Computed values

According to r²SCAN, orthorhombic Ru$_{2}$Dy$_{3}$Ge$_{3}$ (space group #63) has an interband imaginary permittivity ε″ at 3 eV of 13 and an interband imaginary permittivity ε″ at 5 eV of 8.6.
According to r²SCAN, orthorhombic Ag$_{4}$YSi$_{2}$ (space group #65) has an interband imaginary permittivity ε″ at 0.5 eV of 76, an interband imaginary permittivity ε″ at 0.75 eV of 39, an interband imaginary permittivity ε″ at 1 eV of 31, an interband imaginary permittivity ε″ at 1.25 eV of 20, an interband imaginary permittivity ε″ at 1.5 eV of 14 and an interband imaginary permittivity ε″ at 2 eV of 9.9.
According to r²SCAN, Ba2Pd5Au5 (space group Pmmm) has an interband imaginary permittivity ε″ at 3 eV of 11 and an interband imaginary permittivity ε″ at 5 eV of 5.4.
According to r²SCAN, monoclinic Ta$_{2}$Y$_{5}$O$_{12}$ (space group #12) has an interband imaginary permittivity ε″ at 0.5 eV of 0.00, an interband imaginary permittivity ε″ at 0.75 eV of 0.00, an interband imaginary permittivity ε″ at 1 eV of 0.00, an interband imaginary permittivity ε″ at 1.25 eV of 0.01, an interband imaginary permittivity ε″ at 1.5 eV of 0.02 and an interband imaginary permittivity ε″ at 2 eV of 0.00.
According to r²SCAN+rVV10, tetragonal ordered LaSe$_{0.5}$S$_{0.5}$ (space group #123) has an interband imaginary permittivity ε″ at 3 eV of 1.8 and an interband imaginary permittivity ε″ at 5 eV of 5.5.
According to r²SCAN, ScHfPd2Al4 (space group Amm2) has an interband imaginary permittivity ε″ at 0.5 eV of 26, an interband imaginary permittivity ε″ at 0.75 eV of 24, an interband imaginary permittivity ε″ at 1 eV of 36, an interband imaginary permittivity ε″ at 1.25 eV of 38, an interband imaginary permittivity ε″ at 1.5 eV of 29 and an interband imaginary permittivity ε″ at 2 eV of 20.
According to r²SCAN, tetragonal Au$_{3}$La$_{6}$N$_{2}$ (space group #139) has an interband imaginary permittivity ε″ at 0.5 eV of 64, an interband imaginary permittivity ε″ at 0.75 eV of 43, an interband imaginary permittivity ε″ at 1 eV of 30, an interband imaginary permittivity ε″ at 1.25 eV of 19, an interband imaginary permittivity ε″ at 1.5 eV of 12 and an interband imaginary permittivity ε″ at 2 eV of 8.6.
At the r²SCAN level, tetragonal AuRhHf$_{4}$ (space group #123) shows an interband imaginary permittivity ε″ at 0.5 eV of 46, an interband imaginary permittivity ε″ at 0.75 eV of 51, an interband imaginary permittivity ε″ at 1 eV of 34, an interband imaginary permittivity ε″ at 1.25 eV of 24, an interband imaginary permittivity ε″ at 1.5 eV of 26 and an interband imaginary permittivity ε″ at 2 eV of 21.
At the r²SCAN level, tetragonal Ga$_{3}$Zn$_{4}$Ca$_{2}$Si (space group #115) shows an interband imaginary permittivity ε″ at 3 eV of 19 and an interband imaginary permittivity ε″ at 5 eV of 6.0.
According to r²SCAN, V2NiCu (space group P4/mmm) has an interband imaginary permittivity ε″ at 0.5 eV of 87, an interband imaginary permittivity ε″ at 0.75 eV of 56, an interband imaginary permittivity ε″ at 1 eV of 39, an interband imaginary permittivity ε″ at 1.25 eV of 35, an interband imaginary permittivity ε″ at 1.5 eV of 29 and an interband imaginary permittivity ε″ at 2 eV of 22.
According to r²SCAN, tetragonal Rh$_{2}$CaSiP (space group #107) has an interband imaginary permittivity ε″ at 3 eV of 11 and an interband imaginary permittivity ε″ at 5 eV of 5.8.
According to r²SCAN, orthorhombic Ga$_{6}$AgSc (space group #65) has an interband imaginary permittivity ε″ at 0.5 eV of 106, an interband imaginary permittivity ε″ at 0.75 eV of 92, an interband imaginary permittivity ε″ at 1 eV of 74, an interband imaginary permittivity ε″ at 1.25 eV of 59, an interband imaginary permittivity ε″ at 1.5 eV of 50 and an interband imaginary permittivity ε″ at 2 eV of 32.
At the r²SCAN level, orthorhombic Ag$_{6}$Mg$_{5}$ (space group #71) shows an interband imaginary permittivity ε″ at 3 eV of 3.1 and an interband imaginary permittivity ε″ at 5 eV of 2.4.
At the r²SCAN level, rhombohedral Al$_{3}$Mg$_{2}$ (space group #166) shows an interband imaginary permittivity ε″ at 3 eV of 4.5 and an interband imaginary permittivity ε″ at 5 eV of 0.97.
According to r²SCAN+rVV10, BiSn4Se5 (space group I4) has an interband imaginary permittivity ε″ at 3 eV of 18 and an interband imaginary permittivity ε″ at 5 eV of 4.2.
At the r²SCAN level, tetragonal GaPtNb$_{2}$ (space group #123) shows an interband imaginary permittivity ε″ at 0.5 eV of 106, an interband imaginary permittivity ε″ at 0.75 eV of 75, an interband imaginary permittivity ε″ at 1 eV of 41, an interband imaginary permittivity ε″ at 1.25 eV of 28, an interband imaginary permittivity ε″ at 1.5 eV of 27 and an interband imaginary permittivity ε″ at 2 eV of 21.